Tl2Hg3Se4 [C2/c] by HSE06+D3 => energy of formation -0.3 eV/atom
LiBa3CoVO8 [P3m1] by r2SCAN => largest atomic moment 2.89 μB, magnetisation 0.00 T, lead of parallel spins over the best other order -20 meV per magnetic atom
GdIn3O6 [P-3m1] by r2SCAN => energy of formation -2.2 eV/atom
CoSn2 (cobalt distannide) [I4/mcm, #140] by r2SCAN => density 9.11 g/cm³, states at Fermi level 0.47 per eV per atom
GdAuAl [P-62m, #189] by r2SCAN => net moment 2.5 μB/atom
VReCl6 [P-31m] by r2SCAN => volume 26 Å³/atom
ScBeB [P-62m, #189] by PBE => volume 11 Å³/atom
Sb2O3 [Pnma] by PBE => density 6.19 g/cm³, cohesive energy 4.02 eV/atom; vs expt.: Sb2O3 (phase not stated): cohesive energy 4.14 eV per atom (heats of formation); Sb2O3 (valentinite, Pccn): density 5.76 g/cm³ (printed as specific gravity)
MgAuBr [P-3m1, #164] by HSE06 => calculated least direct gap 1.05 eV
PaTiAs [P4/nmm, #129] by r2SCAN => energy of formation -0.7 eV/atom
MoMn2B4 [Immm, #71] by r2SCAN => net moment 0.6 μB/atom
Heusler Ni2ZrIn [Fm-3m, #225] by r2SCAN => bulk modulus 154 GPa
PbNbS3 [Pc, #7] by PBEsol => density 5.97 g/cm³, states at Fermi level 0.62 per eV per atom
Rb2YInF6 [C2/c, #15] by r2SCAN => net moment 0.0 μB/atom
TlAgF2 [Fm-3m, #225] by HSE06 => energy of formation -1.3 eV/atom
Cs5GdS4 [C2/c] by PBE => density 3.41 g/cm³, energy above competing phases 12 meV/atom, cohesive energy 3.29 eV/atom
Cs2ZnSn [Cmcm] by HSE06 with spin-orbit coupling => excess of the least direct gap over the band gap by HSE06 with spin-orbit coupling 0.00 eV, narrowing of HSE06's band gap by spin-orbit coupling 0.00 eV
GdIrPt [Imma, #74] by r2SCAN => volume 18 Å³/atom
HfTaAl3C4 [P-6m2] by PBE => shear modulus 148.1 GPa, Young's modulus 358 GPa
InCr(BO3)2 [R-3, #148] by r2SCAN+U => energy of formation -2.5 eV/atom
Rh2CrGe [Fm-3m, #225] by PBE => density 9.78 g/cm³, energy above competing phases 91 meV/atom, cohesive energy 5.10 eV/atom, states at Fermi level 0.67 per eV per atom
hexagonal Pd2As, without spin polarization by r2SCAN+rVV10 => calculated band gap 0.0 eV; vs expt.: Pd2As (Fe2P type (C22), P-62m): band gap 0 eV (a metal, no gap)
BaPbBr4 [P21/m] by r2SCAN+rVV10 => density 5.76 g/cm³, energy above competing phases 9 meV/atom, cohesive energy 3.67 eV/atom
LiAlH4 [I41/a] by r2SCAN => net moment 0.0 μB/atom